Computed values

PBE0-D3(BJ)/SMD//B3LYP-D4 predicts that HF-induced Si–O bond rupture in aqueous solution for the borosilicate glass model SiF₃-OB(OH)₂ (extra explicit waters: 3, etchant: 1 M, mechanism: associative) (remark: this method missed its lab check) has a G(reactant complex) − G(separated reactants) at 25 °C of 26.3 kJ/mol, a Gibbs energy of activation for TS1 measured from the separated reactants (Si-F formation and H transfer, 25 °C) of 33.2 kJ/mol, a free energy of intermediate 1 (adduct) at 25 °C with respect to the separated reactants of -4.4 kJ/mol, a free energy of the Si–O bond-forming/H-transfer transition state TS2 at 25 °C relative to the reactants at infinite separation of 28.8 kJ/mol, a Gibbs free energy of the second intermediate (adduct) relative to the separated reactants at 25 °C of 9.7 kJ/mol and a ΔG(INT3, adduct) vs. separated reactants at 25 °C of 0.0 kJ/mol.

LC-ωPBE-D3(BJ)/SMD//B3LYP-D4 predicts that the aqueous cleavage of the Si-O bond of Si(OSiH3)F2-OSiH3 (a cluster model of SiO2) by two HF (3 further explicit waters, etchant at 1 mol/L, its parts already together, associative path) (remark: this method missed its lab check) has a G(reactant complex) − G(separated reactants) at 25 °C of 34.9 kJ/mol, a free energy of the Si–F bond-forming transition state TS1 relative to the isolated reactants at 25 °C of 47.5 kJ/mol, a free energy of intermediate 1 (adduct) at 25 °C with respect to the separated reactants of 35.5 kJ/mol, a Gibbs free energy of the second intermediate (adduct) relative to the separated reactants at 25 °C of 42.7 kJ/mol, a TS3 free energy vs. free reactants (Si-O bond rupture, 25 °C) of 55.6 kJ/mol and a ΔG of the product complex vs. separated reactants (25 °C) of 19.5 kJ/mol.

ωB97M-V/SMD//B3LYP-D4 gives H₃O⁺-assisted hydrolysis of Si(OH)₃–CH₃ (a cluster mimicking low-k organosilica) at the Si–C bond in water (1 M etchant, +3 explicit H2O, dissociative route) (remark: this method missed its lab check; probably too high, as the hydronium must stay beside the bond) a G(reactant complex) − G(separated reactants) at 25 °C of 27.6 kJ/mol, a Gibbs energy of the first transition state relative to the separated reactants (Si-C breaks and H transfer, 25 °C) of 177.1 kJ/mol, a free-energy change at 25 °C from the separated reactants to the intermediate with the bond broken and the site left vacant of 134.0 kJ/mol and a ΔG of the product complex vs. separated reactants (25 °C) of -45.5 kJ/mol.

PBE0-D3(BJ)/SMD//B3LYP-D4 predicts that Ge–H bond oxidation in GeH(GeH₃)₂-H (germanium cluster model) by aqueous HOCl (one-step oxidation pathway at c_etchant = 1 M, model with 3 additional explicit H₂O) (remark: this method missed its lab check) has a G(reactant complex) − G(separated reactants) at 25 °C of 26.6 kJ/mol, a Gibbs energy of the transition state relative to the separated reactants (Ge-O forms, H-O forms, Ge-H breaks and O-Cl breaks, 25 °C) of 93.3 kJ/mol and a ΔG of the product complex vs. separated reactants (25 °C) of -300.6 kJ/mol.

ωB97M-V/SMD//B3LYP-D4 gives Ge–Si bond oxidation by peracetic acid (PAA) in water for the Ge(OSiH₃)(SiH₃)₂-SiH₃ cluster model of SiGe beneath its native oxide (multistep oxidation in 1 M etchant with 3 extra explicit solvent waters) (remark: this method missed its lab check) a G(reactant complex) − G(separated reactants) at 25 °C of 19.0 kJ/mol, a Gibbs energy of activation for TS1 measured from the separated reactants (Si-O formation and H transfer, 25 °C) of 81.6 kJ/mol, a ΔG (separated reactants → intermediate, bond uncleaved, T = 25 °C) of 71.6 kJ/mol, a Gibbs energy of the second transition state relative to the separated reactants (Ge-O forms, Ge-Si breaks, O-O breaks and H transfer, 25 °C) of 84.4 kJ/mol and a ΔG of the product complex vs. separated reactants (25 °C) of -433.6 kJ/mol.

r2SCAN-D4/SMD//B3LYP-D4 predicts that Si-H bond cleavage in SiH(GeH₃)₂-H (SiGe cluster model) by aqueous OH⁻ (extra explicit waters: 3, etchant: 1 M, mechanism: associative) (remark: this method missed its lab check) has a G(reactant complex) − G(separated reactants) at 25 °C of 30.9 kJ/mol, a free energy of the Si–O bond-forming transition state TS1 relative to the isolated reactants at 25 °C of 53.2 kJ/mol, a free energy of intermediate 1 (adduct) at 25 °C with respect to the separated reactants of 25.9 kJ/mol, a relative free energy of TS2 at 25 °C (Si-H cleavage, separated reactants taken as zero) of 67.6 kJ/mol, a G(INT2) − G(separated reactants) at 25 °C (bond broken, new group on the center) of 50.6 kJ/mol and a ΔG of the product complex vs. separated reactants (25 °C) of -61.7 kJ/mol.

ωB97M-V/C-PCM//B3LYP-D4 predicts that Si–Si bond rupture on H₂O attack in aqueous medium (silicon represented by the cluster SiH₂(SiH₃)–SiH₃) (microsolvated by 3 additional waters, in pure water, direct adduct-free channel) (remark: this method missed its lab check) has a G(reactant complex) − G(separated reactants) at 25 °C of 26.1 kJ/mol, an activation free energy with respect to the isolated reactants at 25 °C (Si–Si scission with Si–O formation and 4 H transfers) of 142.5 kJ/mol and a ΔG of the product complex vs. separated reactants (25 °C) of -43.4 kJ/mol.

PBE0-D3(BJ)/SMD//B3LYP-D4 predicts that cleavage of the Si–O bond in Si(CH₃)₂(OH)-OH, a molecular model of low-k organosilicate glass, by aqueous HF (extra explicit waters: 3, etchant: 1 M, mechanism: associative) (remark: this method missed its lab check) has a G(reactant complex) − G(separated reactants) at 25 °C of 15.5 kJ/mol, a Gibbs free energy of the first transition state (Si-F bond formation and 3 H transfers) relative to the separated reactants at 25 °C of 86.7 kJ/mol, a Gibbs free energy of the intermediate (adduct) relative to the separated reactants at 25 °C of 85.6 kJ/mol and a ΔG of the product complex vs. separated reactants (25 °C) of -5.4 kJ/mol.

r2SCAN-D4/SMD//B3LYP-D4 gives the water-induced splitting of the Si–N linkage of Si(NH₂)(OH)₂-NHSiH₃ (a molecular model of silicon nitride) in aqueous media (3 additional explicit water molecules, pure water, associative mechanism) (remark: this method missed its lab check) a G(reactant complex) − G(separated reactants) at 25 °C of 8.1 kJ/mol, a Gibbs free energy of the first transition state (Si-O bond formation and 2 H transfers) relative to the separated reactants at 25 °C of 33.8 kJ/mol, a free energy of intermediate 1 (adduct) at 25 °C with respect to the separated reactants of -15.4 kJ/mol, a relative Gibbs energy of TS2 (hydrogen transfer, 25 °C, separated reactants as zero) of 13.0 kJ/mol, a Gibbs free energy of the second intermediate (adduct) relative to the separated reactants at 25 °C of 14.9 kJ/mol and a ΔG(INT3, adduct) vs. separated reactants at 25 °C of 6.1 kJ/mol.

r2SCAN-D4/SMD//B3LYP-D4 gives the aqueous cleavage of the B-O bond of B(OH)2-OSi(OH)3 (a cluster model of borosilicate glass) by HF2⁻ with NH4⁺ (1 M pre-complexed etchant, +3 explicit H2O, associative route) (remark: this method missed its lab check) a G(reactant complex) − G(separated reactants) at 25 °C of 3.1 kJ/mol, a free energy of the B–F bond-forming transition state TS1 relative to the isolated reactants at 25 °C of 26.1 kJ/mol, a free energy of intermediate 1 (adduct) at 25 °C with respect to the separated reactants of 3.5 kJ/mol, a free energy at 25 °C of the second activated complex (2 hydrogen transfers) relative to the sum of the individual reactant free energies of 13.0 kJ/mol, a Gibbs free energy of the second intermediate (adduct) relative to the separated reactants at 25 °C of 15.0 kJ/mol and a TS3 free energy vs. free reactants (B-O bond rupture, 25 °C) of 31.0 kJ/mol.

PBE0-D3(BJ)/SMD//B3LYP-D4 predicts that the wet-etch step in which NH₃ in water breaks the Si-O bond of the SiO₂ cluster model Si(OSiH₃)₂F-OSiH₃ (extra explicit waters: 3, etchant: 1 M, mechanism: associative) (remark: this method missed its lab check) has a G(reactant complex) − G(separated reactants) at 25 °C of 37.1 kJ/mol, a free energy of the Si–N bond-forming transition state TS1 relative to the isolated reactants at 25 °C of 62.3 kJ/mol, a free energy of intermediate 1 (adduct) at 25 °C with respect to the separated reactants of 28.7 kJ/mol, a relative free energy of TS2 at 25 °C (Si-O bond formation, separated reactants taken as zero) of 65.5 kJ/mol, a Gibbs free energy of the second intermediate (adduct) relative to the separated reactants at 25 °C of 51.1 kJ/mol and a ΔG(TS3, 3 H transfers) vs. separated reactants at 25 °C of 78.5 kJ/mol.

r2SCAN-D4/SMD//B3LYP-D4 gives the hydrolytic splitting of the silicon–oxygen bond of SiF₃-OH with water as solvent (3 additional explicit water molecules, pure water, associative mechanism) (remark: this method missed its lab check) a G(reactant complex) − G(separated reactants) at 25 °C of 5.0 kJ/mol, a free energy of the Si–O bond-forming transition state TS1 relative to the isolated reactants at 25 °C of 10.9 kJ/mol, a free energy of intermediate 1 (adduct) at 25 °C with respect to the separated reactants of 0.9 kJ/mol, a Gibbs free energy of the second intermediate (adduct) relative to the separated reactants at 25 °C of 0.2 kJ/mol, a free energy of the H-transfer transition state TS3 relative to the isolated reactants at 25 °C of 0.2 kJ/mol and a ΔG(INT3, adduct) vs. separated reactants at 25 °C of 3.1 kJ/mol.

ωB97M-V/SMD//B3LYP-D4 gives the aqueous cleavage of the Si-O bond of SiF-O at a corner of the cage Si4O6, whose other corners bear H (a cluster model of SiO2) by HF (extra explicit waters: 3, etchant: 1 M, mechanism: associative) (remark: this method missed its lab check) a G(reactant complex) − G(separated reactants) at 25 °C of 26.3 kJ/mol, a Gibbs energy of activation for TS1 measured from the separated reactants (Si-F formation and H transfer, 25 °C) of 37.7 kJ/mol, a Gibbs free energy of the intermediate (adduct) relative to the separated reactants at 25 °C of 5.5 kJ/mol, a free energy of the second transition state (Si–O bond breaking and hydrogen transfer) with respect to the isolated reactants at 25 °C of 7.7 kJ/mol and a ΔG of the product complex vs. separated reactants (25 °C) of -54.6 kJ/mol.

PBE0-D3(BJ)/SMD//B3LYP-D4 predicts that aqueous-phase scission of the silicon–nitrogen bond in Si(OH)₃-NHBH₂ (a molecular model for SiBN) by the HF₂⁻ ion (extra explicit waters: 3, etchant: 1 M, mechanism: associative) (remark: this method missed its lab check) has a G(reactant complex) − G(separated reactants) at 25 °C of 3.5 kJ/mol, a free energy of the Si–F bond-forming transition state TS1 relative to the isolated reactants at 25 °C of 62.5 kJ/mol, a free energy of intermediate 1 (adduct) at 25 °C with respect to the separated reactants of 33.5 kJ/mol, a Gibbs free energy of the second intermediate (adduct) relative to the separated reactants at 25 °C of 71.9 kJ/mol, a TS3 free energy vs. free reactants (Si-N bond rupture, 25 °C) of 74.7 kJ/mol and a ΔG of the product complex vs. separated reactants (25 °C) of -44.5 kJ/mol.

ωB97M-V/SMD//B3LYP-D4 predicts that NH₄⁺-assisted cleavage by F⁻ of the Si–Ge bond in a Si(GeH₃)(OH)₂-GeH₃ cluster representing SiGe in water (1 M pre-complexed etchant, +3 explicit H2O, associative route) (remark: this method missed its lab check) has a G(reactant complex) − G(separated reactants) at 25 °C of 10.1 kJ/mol, a free energy of the Si–F bond-forming transition state TS1 relative to the isolated reactants at 25 °C of 35.0 kJ/mol, a free energy of intermediate 1 (adduct) at 25 °C with respect to the separated reactants of 18.3 kJ/mol, a relative free energy of TS2 at 25 °C (Si-Ge cleavage, separated reactants taken as zero) of 30.9 kJ/mol, a G(INT2) − G(separated reactants) at 25 °C (bond broken, new group on the center) of 11.1 kJ/mol and a free energy of the H-transfer transition state TS3 relative to the isolated reactants at 25 °C of 19.3 kJ/mol.

ωB97M-V/SMD//B3LYP-D4 predicts that the In-O bond-breaking reaction in wet etching of In silicate (cluster model [In(OH)₃-OSi(OH)₃]⁻) by aqueous HF (pathway with the entering group first bound to the metal, at 1 M etchant with 3 more explicit waters) (remark: this method missed its lab check; includes the metal's uptake of water; the metal may hold too few waters; forms with a further bridge, which can be much lower, were left out) has a G(reactant complex) − G(separated reactants) at 25 °C of -28.7 kJ/mol, a free energy of the In–F bond-forming transition state TS1 relative to the isolated reactants at 25 °C of -1.2 kJ/mol, a ΔG of the first intermediate (bond unbroken, new non-aqua ligand on the metal) vs. separated reactants at 25 °C of -38.4 kJ/mol, a free energy at 25 °C of the second activated complex (2 hydrogen transfers) relative to the sum of the individual reactant free energies of 1.6 kJ/mol, a ΔG of the second intermediate vs. separated reactants (bond intact, new ligand other than H2O on the metal, 25 °C) of -17.4 kJ/mol and a TS3 free energy vs. free reactants (In-O bond rupture, 25 °C) of -4.5 kJ/mol.

PBE0-D3(BJ)/SMD//B3LYP-D4 predicts that the aqueous cleavage of the W-O bond of WO2(OH)-OWO2OH (a cluster model of WO3) by HCl (3 further explicit waters, etchant at 1 mol/L, its parts already together, a path on which the metal first binds the new group) (remark: this method missed its lab check; includes the metal's uptake of water; the metal may hold too few waters; forms with a further bridge, which can be much lower, were left out) has a G(reactant complex) − G(separated reactants) at 25 °C of -12.4 kJ/mol, a free energy of the W–Cl bond-forming transition state TS1 relative to the isolated reactants at 25 °C of -6.2 kJ/mol, a ΔG of the first intermediate (bond unbroken, new non-aqua ligand on the metal) vs. separated reactants at 25 °C of -28.0 kJ/mol, a relative Gibbs energy of TS2 (hydrogen transfer, 25 °C, separated reactants as zero) of 15.3 kJ/mol, a ΔG of the second intermediate vs. separated reactants (bond intact, new ligand other than H2O on the metal, 25 °C) of 4.6 kJ/mol and a ΔG of the product complex vs. separated reactants (25 °C) of 4.7 kJ/mol.

PBE0-D3(BJ)/SMD//B3LYP-D4 gives the aqueous cleavage of the Si-O bond of Si(OPO(OH)2)(OSiH3)2-OSiH3 (a cluster model of SiO2) by F⁻ (3 further explicit waters, etchant at 1 mol/L, associative path) (remark: this method missed its lab check) a G(reactant complex) − G(separated reactants) at 25 °C of -26.5 kJ/mol, a Gibbs energy of activation for TS1 measured from the separated reactants (Si-F formation and H transfer, 25 °C) of 3.1 kJ/mol, a Gibbs free energy of the intermediate (adduct) relative to the separated reactants at 25 °C of -20.5 kJ/mol, a free energy of the second transition state (Si–O bond breaking and hydrogen transfer) with respect to the isolated reactants at 25 °C of -4.7 kJ/mol and a ΔG of the product complex vs. separated reactants (25 °C) of -19.3 kJ/mol.

r2SCAN-D4/SMD//B3LYP-D4 gives aqueous-phase scission of the hafnium–oxygen bond in Hf(OH)₃-OHf(OH)₃ (a molecular model for HfO₂) by the H₂PO₄⁻ ion (pathway with the entering group first bound to the metal, at 1 M etchant with 3 more explicit waters) (remark: this method missed its lab check; includes the metal's uptake of water; the metal may hold too few waters; forms with a further bridge, which can be much lower, were left out) a G(reactant complex) − G(separated reactants) at 25 °C of -60.9 kJ/mol, a ΔG of the first intermediate (bond unbroken, new non-aqua ligand on the metal) vs. separated reactants at 25 °C of -79.1 kJ/mol, a ΔG of the second intermediate vs. separated reactants (bond intact, new ligand other than H2O on the metal, 25 °C) of -127.3 kJ/mol, a ΔG(TS3, 2 H transfers) vs. separated reactants at 25 °C of -81.6 kJ/mol, a G(INT3) − G(separated reactants) at 25 °C with the bond intact and a new non-water group bound to the metal of -112.4 kJ/mol and a Gibbs free energy change at 25 °C on going from the separated reactants to transition state 4 (breaking of the Hf-O bond) of -59.1 kJ/mol.

LC-ωPBE-D3(BJ)/SMD//B3LYP-D4 predicts that aqueous-phase scission of the indium–arsenic bond in In(OH)₂(H₂O)-AsH₂ (a molecular model for InAs) by the OH⁻ ion (explicit solvation by 3 extra waters, 1 molar etchant, hydrolytic mechanism) (remark: this method missed its lab check; includes the metal's uptake of water; the metal may hold too few waters) has a G(reactant complex) − G(separated reactants) at 25 °C of -32.7 kJ/mol, a Gibbs energy of the intermediate relative to the separated reactants (with the bond broken and no new group other than water on the metal, 25 °C) of 65.0 kJ/mol, a relative Gibbs energy of TS2 (hydrogen transfer, 25 °C, separated reactants as zero) of 75.0 kJ/mol and a ΔG of the product complex vs. separated reactants (25 °C) of 7.0 kJ/mol.

ωB97M-V/SMD//B3LYP-D4 gives the aqueous cleavage of the Si-O bond of SiF-O at a corner of the cage Si4O6, whose other corners bear H (a cluster model of SiO2) by water (3 additional explicit water molecules, pure water, associative mechanism) (remark: this method missed its lab check) a G(reactant complex) − G(separated reactants) at 25 °C of 21.6 kJ/mol, a free energy of the Si–O bond-forming transition state TS1 relative to the isolated reactants at 25 °C of 29.5 kJ/mol, a free energy of intermediate 1 (adduct) at 25 °C with respect to the separated reactants of 12.8 kJ/mol, a relative Gibbs energy of TS2 (hydrogen transfer, 25 °C, separated reactants as zero) of 24.5 kJ/mol, a Gibbs free energy of the second intermediate (adduct) relative to the separated reactants at 25 °C of 20.8 kJ/mol and a ΔG of the product complex vs. separated reactants (25 °C) of -63.9 kJ/mol.

ωB97M-V/SMD//B3LYP-D4 predicts that the wet-etch step in which HF in water breaks the B-N bond of the SiBN cluster model B(OH)₂-NHSiH₃ (extra explicit waters: 3, etchant: 1 M, mechanism: associative) (remark: this method missed its lab check) has a G(reactant complex) − G(separated reactants) at 25 °C of 20.8 kJ/mol, a Gibbs energy of activation for TS1 measured from the separated reactants (B-F formation and H transfer, 25 °C) of 72.1 kJ/mol, a free energy of intermediate 1 (adduct) at 25 °C with respect to the separated reactants of 54.3 kJ/mol, a free energy at 25 °C of the second activated complex (2 hydrogen transfers) relative to the sum of the individual reactant free energies of 57.3 kJ/mol, a Gibbs free energy of the second intermediate (adduct) relative to the separated reactants at 25 °C of -2.6 kJ/mol and a TS3 free energy vs. free reactants (B-N bond rupture, 25 °C) of 11.4 kJ/mol.

LC-ωPBE-D3(BJ)/SMD//B3LYP-D4 gives the aqueous cleavage of the Si-O bond of Si(OH)F2-OH by F⁻ (3 further explicit waters, etchant at 1 mol/L, associative path) (remark: this method missed its lab check) a G(reactant complex) − G(separated reactants) at 25 °C of 8.0 kJ/mol, a free energy of the Si–F bond-forming transition state TS1 relative to the isolated reactants at 25 °C of 24.8 kJ/mol, a free energy of intermediate 1 (adduct) at 25 °C with respect to the separated reactants of -5.9 kJ/mol, a relative free energy of TS2 at 25 °C (Si-O bond formation, separated reactants taken as zero) of 32.8 kJ/mol, a Gibbs free energy of the second intermediate (adduct) relative to the separated reactants at 25 °C of 28.9 kJ/mol and a ΔG(TS3, 2 H transfers) vs. separated reactants at 25 °C of 55.0 kJ/mol.

LC-ωPBE-D3(BJ)/SMD//B3LYP-D4 predicts that the aqueous cleavage of the Ge-N bond of Ge(OH)3-NHGe(OH)3 (a cluster model of the oxidised surface of a nitride of Ge) by H2O2 (keeping its O-O bond) (3 further explicit waters, etchant at 1 mol/L, associative path) (remark: this method missed its lab check) has a G(reactant complex) − G(separated reactants) at 25 °C of 14.9 kJ/mol, a free energy of intermediate 1 (adduct) at 25 °C with respect to the separated reactants of 59.4 kJ/mol, a relative Gibbs energy of TS2 (hydrogen transfer, 25 °C, separated reactants as zero) of 59.7 kJ/mol, a Gibbs free energy of the second intermediate (adduct) relative to the separated reactants at 25 °C of 15.5 kJ/mol, a TS3 free energy vs. free reactants (Ge-N bond rupture, 25 °C) of 40.0 kJ/mol and a ΔG of the product complex vs. separated reactants (25 °C) of 14.6 kJ/mol.

PBE0-D3(BJ)/SMD//B3LYP-D4 predicts that aqueous-phase scission of the silicon–oxygen bond in SiF₃-OSi(OH)₂F (a molecular model for SiO₂) by the OH⁻ ion (extra explicit waters: 3, etchant: 1 M, mechanism: associative) (remark: this method missed its lab check) has a G(reactant complex) − G(separated reactants) at 25 °C of -35.3 kJ/mol, a free energy of intermediate 1 (adduct) at 25 °C with respect to the separated reactants of -35.9 kJ/mol, a free energy at 25 °C of the second activated complex (2 hydrogen transfers) relative to the sum of the individual reactant free energies of -40.1 kJ/mol, a Gibbs free energy of the second intermediate (adduct) relative to the separated reactants at 25 °C of -91.1 kJ/mol, a TS3 free energy referenced to the free reactants (Si-O bond making, 25 °C) of -48.1 kJ/mol and a ΔG(INT3, adduct) vs. separated reactants at 25 °C of -57.2 kJ/mol.

PBE0-D3(BJ)/SMD//B3LYP-D4 predicts that Ge–O bond cleavage in GeCl(OH)₂-OGeH₃ (a cluster model of GeO₂) by H₂O₂ in aqueous solution with the reagent's O–O bond left intact (extra explicit waters: 3, etchant: 1 M, mechanism: associative) (remark: this method missed its lab check) has a G(reactant complex) − G(separated reactants) at 25 °C of 12.3 kJ/mol, a Gibbs energy of activation for TS1 measured from the separated reactants (Ge-O formation and H transfer, 25 °C) of 41.2 kJ/mol, a free energy of intermediate 1 (adduct) at 25 °C with respect to the separated reactants of 36.1 kJ/mol, a relative Gibbs energy of TS2 (hydrogen transfer, 25 °C, separated reactants as zero) of 38.2 kJ/mol, a Gibbs free energy of the second intermediate (adduct) relative to the separated reactants at 25 °C of 37.2 kJ/mol and a TS3 free energy vs. free reactants (Ge-O bond rupture, 25 °C) of 51.8 kJ/mol.

ωB97M-V/SMD//B3LYP-D4 predicts that aqueous Si-N acid hydrolysis of SiF₃-NHSiH₃ (SiN cluster model) with H₃O⁺ (extra explicit waters: 3, etchant: 1 M, mechanism: associative) (remark: this method missed its lab check; probably too high, as the hydronium must stay beside the bond) has a G(reactant complex) − G(separated reactants) at 25 °C of 36.1 kJ/mol, a free energy of the Si–O bond-forming transition state TS1 relative to the isolated reactants at 25 °C of 52.3 kJ/mol, a free energy of intermediate 1 (adduct) at 25 °C with respect to the separated reactants of 46.3 kJ/mol, a free energy at 25 °C of the second activated complex (2 hydrogen transfers) relative to the sum of the individual reactant free energies of 52.9 kJ/mol and a ΔG of the product complex vs. separated reactants (25 °C) of -22.4 kJ/mol.

ωB97M-V/SMD//B3LYP-D4 predicts that the aqueous cleavage of the Si-C bond of Si(OH)3-CH2SiH3 (a cluster model of SiC or SiCO) by OH⁻ (2 further explicit waters, etchant at 1 mol/L, associative path) (remark: this method missed its lab check) has a G(reactant complex) − G(separated reactants) at 25 °C of -17.2 kJ/mol, a free energy of the Si–O bond-forming transition state TS1 relative to the isolated reactants at 25 °C of 39.1 kJ/mol, a Gibbs free energy of the intermediate (adduct) relative to the separated reactants at 25 °C of 18.6 kJ/mol, a ΔG_TS2 relative to the free reactants (Si-C breaking with H transfer, T = 25 °C) of 78.6 kJ/mol and a ΔG of the product complex vs. separated reactants (25 °C) of -92.1 kJ/mol.

ωB97M-V/SMD//B3LYP-D4 gives the wet-etch step in which HCl in water breaks the Ge-O bond of the SiGe cluster model GeH₂(SiH₃)-OH (1 M pre-complexed etchant, +3 explicit H2O, associative route) (remark: this method missed its lab check) a G(reactant complex) − G(separated reactants) at 25 °C of 7.7 kJ/mol, a Gibbs free energy of the first transition state (Ge-Cl bond formation and 2 H transfers) relative to the separated reactants at 25 °C of 23.6 kJ/mol, a Gibbs free energy of the intermediate (adduct) relative to the separated reactants at 25 °C of -7.3 kJ/mol and a ΔG of the product complex vs. separated reactants (25 °C) of -9.2 kJ/mol.

ωB97M-V/SMD//B3LYP-D4 predicts that aqueous Si-N acid hydrolysis of Si(NH₂)₃-NHSiF₃ (SiN cluster model) with H₃O⁺ (extra explicit waters: 3, etchant: 1 M, mechanism: associative) (remark: this method missed its lab check) has a G(reactant complex) − G(separated reactants) at 25 °C of -16.9 kJ/mol, a free energy of intermediate 1 (adduct) at 25 °C with respect to the separated reactants of -21.6 kJ/mol, a free energy at 25 °C of the second activated complex (3 hydrogen transfers) relative to the sum of the individual reactant free energies of -4.3 kJ/mol, a Gibbs free energy of the second intermediate (adduct) relative to the separated reactants at 25 °C of -67.2 kJ/mol, a TS3 free energy referenced to the free reactants (Si-O bond making, 25 °C) of -18.9 kJ/mol and a ΔG(INT3, adduct) vs. separated reactants at 25 °C of -32.2 kJ/mol.

LC-ωPBE-D3(BJ)/SMD//B3LYP-D4 predicts that the aqueous oxidation of the Ge-H bond of GeH(GeH3)2-H (a cluster model of germanium) by H2O2 (3 further explicit waters, etchant at 1 mol/L, one-step oxidation) (remark: this method missed its lab check) has a G(reactant complex) − G(separated reactants) at 25 °C of 26.6 kJ/mol, a Gibbs free energy of activation relative to the separated reactants at 25 °C (Ge–O and H–O forming, Ge–H and O–O breaking, 4 H transferred) of 181.5 kJ/mol and a ΔG of the product complex vs. separated reactants (25 °C) of -338.5 kJ/mol.

r2SCAN-D4/SMD//B3LYP-D4 gives the combined attack of HF and H₃O⁺ on a Si(OH)₂F-OSi(OH)₃ cluster representing SiO₂ with Si–O bond rupture in aqueous medium (1 M pre-complexed etchant, +3 explicit H2O, associative route) (remark: this method missed its lab check) a G(reactant complex) − G(separated reactants) at 25 °C of 16.3 kJ/mol, a Gibbs energy of activation for TS1 measured from the separated reactants (Si-F formation and H transfer, 25 °C) of 34.0 kJ/mol, a free energy of intermediate 1 (adduct) at 25 °C with respect to the separated reactants of 26.8 kJ/mol, a relative Gibbs energy of TS2 (hydrogen transfer, 25 °C, separated reactants as zero) of 25.8 kJ/mol, a Gibbs free energy of the second intermediate (adduct) relative to the separated reactants at 25 °C of 26.3 kJ/mol and a TS3 free energy vs. free reactants (Si-O bond rupture, 25 °C) of 35.7 kJ/mol.